Simulation summary

DFT-PBEsol predicts that InAlO3 [Imma] has an energy of formation of -2.33 eV/atom.